Simulation summary

formula  system  functional  remark  result
reaction Ir(Cp)* → Ir* + (Cp)* on Ir(111) precovered with 3.9 N per nm²  1.03 nm² surface supercell  harmonic transition-state theory on RPBE//rev-vdW-DF2  DFT didn't follow the whole path  base-10 logarithm of the forward reaction rate constant in s⁻¹ at 200 °C -12.8; base-10 logarithm of the forward reaction rate constant in s⁻¹ at 300 °C -8.6; base-10 logarithm of the forward reaction rate constant in s⁻¹ at 400 °C -5.6; log10(k_rev/s⁻¹) at 300 °C, per site at unit coverages 8.5
dissociation of adsorbed CH2OH into adsorbed CHOH and H on the Al/Ru-terminated RuAl(110) surface  -  harmonic transition-state theory on optB88-vdW//rev-vdW-DF2  the same calculation in rev-vdW-DF2 missed its lab check on barriers  base-10 logarithm of the forward reaction rate constant in s⁻¹ at 200 °C 12.7; base-10 logarithm of the forward reaction rate constant in s⁻¹ at 300 °C 12.8; base-10 logarithm of the forward reaction rate constant in s⁻¹ at 400 °C 12.8; log10(k_rev/s⁻¹) at 300 °C, per site at unit coverages 6.9
reaction MoH2Cp2* → MoH2(Cp)* + (Cp)* on Mo(110) precovered with 1.7 (Cp) per nm²  1.75 nm² surface supercell  harmonic transition-state theory on RPBE//rev-vdW-DF2  an adsorbate's ring lies on the surface, and has nearly left its metal; may be too fast, as any rise to the separated fragments isn't counted  base-10 logarithm of the forward reaction rate constant in s⁻¹ at 200 °C 10.7; base-10 logarithm of the forward reaction rate constant in s⁻¹ at 300 °C 11.1; base-10 logarithm of the forward reaction rate constant in s⁻¹ at 400 °C 11.4
the reaction AlI3* → AlI2* + I* on Al-terminated γ-TiAl(110) precovered with 4.4 N(CH3)2 per nm²  1.37 nm² cell  harmonic transition-state theory on rev-vdW-DF2  this method missed its lab check on clean surfaces' barriers; the surface itself rearranges; the layer rearranges into a higher form than its reference, and a lower one may exist; the saddle has no imaginary mode on a rigid slab; may be too fast, as any rise to the separated fragments isn't counted  base-10 logarithm of the forward reaction rate constant in s⁻¹ at 200 °C 1.1; base-10 logarithm of the forward reaction rate constant in s⁻¹ at 300 °C 3.1; base-10 logarithm of the forward reaction rate constant in s⁻¹ at 400 °C 4.4
CH3OH* dissociation to CH3* + OH* on Ru(0001) with 1.9 chd/nm² preadsorbed  1.59 nm² cell, chd: 1,3-cyclohexadiene  harmonic transition-state theory on RPBE//rev-vdW-DF2  a structure isn't fully relaxed; the reactant is unbound in this method, so this means little  base-10 logarithm of the forward reaction rate constant in s⁻¹ at 200 °C -0.1; base-10 logarithm of the forward reaction rate constant in s⁻¹ at 300 °C 2.5; base-10 logarithm of the forward reaction rate constant in s⁻¹ at 400 °C 4.3
the reaction AlBrI2* → AlI2* + Br* on Al-terminated D023-ZrAl3(110)  -  harmonic transition-state theory on RPBE//rev-vdW-DF2  -  base-10 logarithm of the forward reaction rate constant in s⁻¹ at 200 °C 12.3; base-10 logarithm of the forward reaction rate constant in s⁻¹ at 300 °C 12.3; base-10 logarithm of the forward reaction rate constant in s⁻¹ at 400 °C 12.3; log10(k_rev/s⁻¹) at 300 °C, per site at unit coverages 10.1; reactive sticking coefficient at 300 °C (log10) 0.0
decomposition of surface-bound HCOOH to surface-bound COOH and H on Rh(111) with 9.9 coadsorbed F atoms per nm²  1.01 nm² surface supercell  harmonic transition-state theory on r2SCAN+rVV10//rev-vdW-DF2  the same calculation in rev-vdW-DF2 missed its lab check on clean surfaces' barriers; the barrier may be too high, as the path starts above the reactants' lowest state; the slab's lower magnetic state isn't used  base-10 logarithm of the forward reaction rate constant in s⁻¹ at 200 °C 2.0; base-10 logarithm of the forward reaction rate constant in s⁻¹ at 300 °C 3.8; base-10 logarithm of the forward reaction rate constant in s⁻¹ at 400 °C 5.1; log10(k_rev/s⁻¹) at 300 °C, per site at unit coverages 5.3
reaction ZrF4* + Si* → ZrF3* + SiF* on Si-terminated ZrSi2(021) (axes c < a < b)  -  harmonic transition-state theory on rev-vdW-DF2  this method missed its lab check on barriers; the saddle is only one stage's, and another may be higher; DFT didn't follow the whole path  lg(kf/s⁻¹) at 200 °C, site-normalised, unit coverages 6.6; lg(kf/s⁻¹) at 300 °C, site-normalised, unit coverages 7.9; lg(kf/s⁻¹) at 400 °C, site-normalised, unit coverages 8.9; log10(k_rev/s⁻¹) at 300 °C, per site at unit coverages 5.7
TaI4–I bond-breaking step TaI5* → TaI4* + I* on Al-terminated Al3Ta(110) with 5.0 C2H5 nm⁻² preadsorbed  1.4 nm² surface supercell  harmonic transition-state theory on r2SCAN+rVV10//rev-vdW-DF2  the same calculation in rev-vdW-DF2 missed its lab check on clean surfaces' barriers; the layer rearranges into a higher form than its reference, and a lower one may exist; may be too fast, as any rise to the separated fragments isn't counted  base-10 logarithm of the forward reaction rate constant in s⁻¹ at 200 °C 9.7; base-10 logarithm of the forward reaction rate constant in s⁻¹ at 300 °C 10.2; base-10 logarithm of the forward reaction rate constant in s⁻¹ at 400 °C 10.6
elementary step *SiCl3OH → *SiCl2OH + *Cl on tetragonal-phase MoSi2(110) with mixed Mo/Si termination  -  harmonic transition-state theory on rev-vdW-DF2  this method missed its lab check on barriers  base-10 logarithm of the forward reaction rate constant in s⁻¹ at 200 °C 12.1; base-10 logarithm of the forward reaction rate constant in s⁻¹ at 300 °C 12.2; base-10 logarithm of the forward reaction rate constant in s⁻¹ at 400 °C 12.2; log10(k_rev/s⁻¹) at 300 °C, per site at unit coverages 8.2; reactive sticking coefficient at 300 °C (log10) 0.0
decomposition of SiH2Cl2* to SiH2Cl* + Cl* over Ni/Si-terminated NiSi(111) in the presence of coadsorbed CO (8.6 nm⁻²)  1.16 nm² surface supercell  harmonic transition-state theory on optB88-vdW//rev-vdW-DF2  the same calculation in rev-vdW-DF2 missed its lab check on clean surfaces' barriers; the surface itself rearranges; the barrier may be too high, as the path starts above the reactants' lowest state; the layer rearranges into a higher form than its reference, and a lower one may exist  base-10 logarithm of the forward reaction rate constant in s⁻¹ at 200 °C -22.8; base-10 logarithm of the forward reaction rate constant in s⁻¹ at 300 °C -16.8; base-10 logarithm of the forward reaction rate constant in s⁻¹ at 400 °C -12.6
CCHCHCHCC* decomposition to CHCHCHC* and C2* over the Si-terminated (210) facet of TiSi (lattice parameters ordered b < c < a)  -  harmonic transition-state theory on rev-vdW-DF2  this method missed its lab check on barriers; a much lower path may exist  base-10 logarithm of the forward reaction rate constant in s⁻¹ at 200 °C -3.0; base-10 logarithm of the forward reaction rate constant in s⁻¹ at 300 °C -0.2; base-10 logarithm of the forward reaction rate constant in s⁻¹ at 400 °C 1.8; log10(k_rev/s⁻¹) at 300 °C, per site at unit coverages -0.2